Simulation summary

PET-OMAD-S (machine-learned potential) gives tetragonal Au2InSn2Sb (P-4m2) a formation energy from the elements of -0.13 eV per atom.